Within HSE06 with spin–orbit coupling, electrons in ScAgGe (space group P-62m) is found to have a Seebeck coefficient (1e+18 cm⁻³ doping, 600 K) of -9 uV/K, a Seebeck coefficient (1e+19 cm⁻³ doping, 600 K) of -9 uV/K, a Seebeck coefficient (1e+20 cm⁻³ doping, 600 K) of -14 uV/K and a Seebeck coefficient (1e+21 cm⁻³ doping, 600 K) of -23 uV/K.

Holes in Mg3HgSe4 (space group Pmn21) was studied in HSE06 with spin–orbit coupling, where its Seebeck coefficient (1e+18 cm⁻³ doping, 600 K) equals 661 uV/K, its Seebeck coefficient (1e+19 cm⁻³ doping, 600 K) equals 463 uV/K, its Seebeck coefficient (1e+20 cm⁻³ doping, 600 K) equals 269 uV/K and its Seebeck coefficient (1e+21 cm⁻³ doping, 600 K) equals 101 uV/K.

Within HSE06 with spin–orbit coupling, negative charge carriers (e⁻) in Sr2CrO5 (space group C2/m, No. 12) (remark: The electrons are so heavy that they may hop rather than move in bands, which the calculation assumes) is found to have a Seebeck coefficient (1e+18 cm⁻³ doping, 600 K) of -847 uV/K, a Seebeck coefficient (1e+19 cm⁻³ doping, 600 K) of -648 uV/K, a Seebeck coefficient (1e+20 cm⁻³ doping, 600 K) of -450 uV/K and a Seebeck coefficient (1e+21 cm⁻³ doping, 600 K) of -252 uV/K.

Negative charge carriers (e⁻) in Sn2WO5 (space group P21/c, No. 14) was studied in HSE06, where its Seebeck coefficient (1e+18 cm⁻³ doping, 600 K) equals -663 uV/K, its Seebeck coefficient (1e+19 cm⁻³ doping, 600 K) equals -465 uV/K, its Seebeck coefficient (1e+20 cm⁻³ doping, 600 K) equals -268 uV/K and its Seebeck coefficient (1e+21 cm⁻³ doping, 600 K) equals -85 uV/K.

Within r2SCAN with spin–orbit coupling, negative charge carriers (e⁻) in K2AuP (space group Cmcm, No. 63) (remark: The undoped crystal's own electrons and holes change the coefficient by 10 μV/K or more up to 10¹⁸ per cm³ at 900 K, and the second set's often at heavier doping and lower temperature too. Those values hang on the gap, and on giving electrons and holes the same relaxation time. r2SCAN usually makes a gap too narrow. HSE06 gives these bands a gap of 1.41 eV) is found to have a Seebeck coefficient (1e+18 cm⁻³ doping, 600 K) of -482 uV/K, a Seebeck coefficient (1e+19 cm⁻³ doping, 600 K) of -288 uV/K, a Seebeck coefficient (1e+20 cm⁻³ doping, 600 K) of -125 uV/K and a Seebeck coefficient (1e+21 cm⁻³ doping, 600 K) of -57 uV/K.

Within r2SCAN with spin–orbit coupling, hole transport in Cs3AlGe2O7 (space group C2/c, No. 15) (remark: The holes are so heavy that they may hop rather than move in bands, which the calculation assumes) is found to have a Seebeck coefficient (1e+18 cm⁻³ doping, 600 K) of 820 uV/K, a Seebeck coefficient (1e+19 cm⁻³ doping, 600 K) of 621 uV/K, a Seebeck coefficient (1e+20 cm⁻³ doping, 600 K) of 423 uV/K and a Seebeck coefficient (1e+21 cm⁻³ doping, 600 K) of 223 uV/K.

Within r2SCAN with spin–orbit coupling, electrons in BiTeS (space group C2/m) (remark: The undoped crystal's own electrons and holes change the coefficient by 10 μV/K or more up to 10²⁰ per cm³ at 300 K, up to 10²⁰ at 600 K and up to 10²⁰ at 900 K, and the second set's often at heavier doping and lower temperature too. Those values hang on the overlap, and on giving electrons and holes the same relaxation time. r2SCAN can close a real gap. HSE06 gives these bands no gap) is found to have a Seebeck coefficient (1e+18 cm⁻³ doping, 600 K) of -111 uV/K, a Seebeck coefficient (1e+19 cm⁻³ doping, 600 K) of -112 uV/K, a Seebeck coefficient (1e+20 cm⁻³ doping, 600 K) of -115 uV/K and a Seebeck coefficient (1e+21 cm⁻³ doping, 600 K) of -26 uV/K.

Within HSE06 with spin–orbit coupling, negative charge carriers (e⁻) in RbLuSe2 (space group R-3m, No. 166) is found to have a Seebeck coefficient (1e+18 cm⁻³ doping, 600 K) of -611 uV/K, a Seebeck coefficient (1e+19 cm⁻³ doping, 600 K) of -413 uV/K, a Seebeck coefficient (1e+20 cm⁻³ doping, 600 K) of -222 uV/K and a Seebeck coefficient (1e+21 cm⁻³ doping, 600 K) of -75 uV/K.

Holes in LiAlSe2 (space group Pna21) was studied in HSE06 with spin–orbit coupling, where its Seebeck coefficient (1e+18 cm⁻³ doping, 600 K) equals 638 uV/K, its Seebeck coefficient (1e+19 cm⁻³ doping, 600 K) equals 441 uV/K, its Seebeck coefficient (1e+20 cm⁻³ doping, 600 K) equals 254 uV/K and its Seebeck coefficient (1e+21 cm⁻³ doping, 600 K) equals 100 uV/K.

Hole transport in MgZn3S4 (space group Pm, No. 6) was studied in r2SCAN with spin–orbit coupling, where its Seebeck coefficient (1e+18 cm⁻³ doping, 600 K) equals 692 uV/K, its Seebeck coefficient (1e+19 cm⁻³ doping, 600 K) equals 494 uV/K, its Seebeck coefficient (1e+20 cm⁻³ doping, 600 K) equals 301 uV/K and its Seebeck coefficient (1e+21 cm⁻³ doping, 600 K) equals 132 uV/K.

Electrons in Sr2Sn (space group Pnma) was studied in r2SCAN with spin–orbit coupling (remark: The undoped crystal's own electrons and holes change the coefficient by 10 μV/K or more up to 10¹⁸ per cm³ at 600 K and up to 10¹⁹ at 900 K, and the second set's often at heavier doping and lower temperature too. Those values hang on the gap, and on giving electrons and holes the same relaxation time. r2SCAN usually makes a gap too narrow. HSE06 gives these bands a gap of 0.57 eV), where its Seebeck coefficient (1e+18 cm⁻³ doping, 600 K) equals -436 uV/K, its Seebeck coefficient (1e+19 cm⁻³ doping, 600 K) equals -286 uV/K, its Seebeck coefficient (1e+20 cm⁻³ doping, 600 K) equals -155 uV/K and its Seebeck coefficient (1e+21 cm⁻³ doping, 600 K) equals -71 uV/K.

Within r2SCAN with spin–orbit coupling, negative charge carriers (e⁻) in BaY2O4 (space group Cmcm, No. 63) is found to have a Seebeck coefficient (1e+18 cm⁻³ doping, 600 K) of -532 uV/K, a Seebeck coefficient (1e+19 cm⁻³ doping, 600 K) of -335 uV/K, a Seebeck coefficient (1e+20 cm⁻³ doping, 600 K) of -153 uV/K and a Seebeck coefficient (1e+21 cm⁻³ doping, 600 K) of -42 uV/K.

Within r2SCAN with spin–orbit coupling, negative charge carriers (e⁻) in CuAlTeS (space group I212121, No. 24) is found to have a Seebeck coefficient (1e+18 cm⁻³ doping, 600 K) of -412 uV/K, a Seebeck coefficient (1e+19 cm⁻³ doping, 600 K) of -222 uV/K and a Seebeck coefficient (1e+20 cm⁻³ doping, 600 K) of -80 uV/K.

Negative charge carriers (e⁻) in Sc3AlO6 (space group R-3, No. 148) was studied in HSE06 with spin–orbit coupling, where its Seebeck coefficient (1e+18 cm⁻³ doping, 600 K) equals -771 uV/K, its Seebeck coefficient (1e+19 cm⁻³ doping, 600 K) equals -573 uV/K, its Seebeck coefficient (1e+20 cm⁻³ doping, 600 K) equals -377 uV/K and its Seebeck coefficient (1e+21 cm⁻³ doping, 600 K) equals -196 uV/K.

Holes in Li3RhH4 (space group Cmcm) was studied in r2SCAN with spin–orbit coupling (remark: The undoped crystal's own electrons and holes change the coefficient by 10 μV/K or more up to 10¹⁹ per cm³ at 600 K and up to 10²⁰ at 900 K, and the second set's often at heavier doping and lower temperature too. Those values, of which some even have their sign reversed, hang on the gap, and on giving electrons and holes the same relaxation time. r2SCAN usually makes a gap too narrow. HSE06 gives these bands a gap of 1.00 eV), where its Seebeck coefficient (1e+18 cm⁻³ doping, 600 K) equals 146 uV/K, its Seebeck coefficient (1e+19 cm⁻³ doping, 600 K) equals 501 uV/K, its Seebeck coefficient (1e+20 cm⁻³ doping, 600 K) equals 331 uV/K and its Seebeck coefficient (1e+21 cm⁻³ doping, 600 K) equals 127 uV/K.

Within r2SCAN with spin–orbit coupling, hole transport in HfZrO4 (space group I41md, No. 109) is found to have a Seebeck coefficient (1e+18 cm⁻³ doping, 600 K) of 671 uV/K, a Seebeck coefficient (1e+19 cm⁻³ doping, 600 K) of 473 uV/K, a Seebeck coefficient (1e+20 cm⁻³ doping, 600 K) of 278 uV/K and a Seebeck coefficient (1e+21 cm⁻³ doping, 600 K) of 111 uV/K.

Negative charge carriers (e⁻) in BaW2TeO9 (space group P21, No. 4) was studied in r2SCAN with spin–orbit coupling, where its Seebeck coefficient (1e+18 cm⁻³ doping, 600 K) equals -788 uV/K, its Seebeck coefficient (1e+19 cm⁻³ doping, 600 K) equals -589 uV/K, its Seebeck coefficient (1e+20 cm⁻³ doping, 600 K) equals -391 uV/K and its Seebeck coefficient (1e+21 cm⁻³ doping, 600 K) equals -191 uV/K.

Negative charge carriers (e⁻) in MgAs2O6 (space group P-31m, No. 162) was studied in r2SCAN with spin–orbit coupling, where its Seebeck coefficient (1e+18 cm⁻³ doping, 600 K) equals -465 uV/K, its Seebeck coefficient (1e+19 cm⁻³ doping, 600 K) equals -270 uV/K and its Seebeck coefficient (1e+20 cm⁻³ doping, 600 K) equals -105 uV/K.

Hole transport in In2S3 (space group Imm2, No. 44) was studied in HSE06 with spin–orbit coupling, where its Seebeck coefficient (1e+18 cm⁻³ doping, 600 K) equals 672 uV/K, its Seebeck coefficient (1e+19 cm⁻³ doping, 600 K) equals 474 uV/K, its Seebeck coefficient (1e+20 cm⁻³ doping, 600 K) equals 276 uV/K and its Seebeck coefficient (1e+21 cm⁻³ doping, 600 K) equals 94 uV/K.

Within r2SCAN with spin–orbit coupling, holes in InVO4 (space group Cmcm) is found to have a Seebeck coefficient (1e+18 cm⁻³ doping, 600 K) of 776 uV/K, a Seebeck coefficient (1e+19 cm⁻³ doping, 600 K) of 578 uV/K, a Seebeck coefficient (1e+20 cm⁻³ doping, 600 K) of 383 uV/K and a Seebeck coefficient (1e+21 cm⁻³ doping, 600 K) of 210 uV/K.

Negative charge carriers (e⁻) in Tl2PbZrS4 (space group C2/c, No. 15) was studied in HSE06 with spin–orbit coupling, where its Seebeck coefficient (1e+18 cm⁻³ doping, 600 K) equals -450 uV/K, its Seebeck coefficient (1e+19 cm⁻³ doping, 600 K) equals -257 uV/K and its Seebeck coefficient (1e+20 cm⁻³ doping, 600 K) equals -103 uV/K.

Within HSE06 with spin–orbit coupling, holes in Ag2ZnSiS4 (space group Pc) is found to have a Seebeck coefficient (1e+18 cm⁻³ doping, 600 K) of 679 uV/K, a Seebeck coefficient (1e+19 cm⁻³ doping, 600 K) of 482 uV/K, a Seebeck coefficient (1e+20 cm⁻³ doping, 600 K) of 297 uV/K and a Seebeck coefficient (1e+21 cm⁻³ doping, 600 K) of 156 uV/K.

Within r2SCAN with spin–orbit coupling, negative charge carriers (e⁻) in Y2Ti2O7 (space group Cmc21, No. 36) is found to have a Seebeck coefficient (1e+18 cm⁻³ doping, 600 K) of -768 uV/K, a Seebeck coefficient (1e+19 cm⁻³ doping, 600 K) of -570 uV/K, a Seebeck coefficient (1e+20 cm⁻³ doping, 600 K) of -371 uV/K and a Seebeck coefficient (1e+21 cm⁻³ doping, 600 K) of -168 uV/K.

Negative charge carriers (e⁻) in hexagonal elpasolite Cs2NaAlF6 (space group R-3m, No. 166) was studied in HSE06 with spin–orbit coupling, where its Seebeck coefficient (1e+18 cm⁻³ doping, 600 K) equals -485 uV/K, its Seebeck coefficient (1e+19 cm⁻³ doping, 600 K) equals -290 uV/K and its Seebeck coefficient (1e+20 cm⁻³ doping, 600 K) equals -118 uV/K.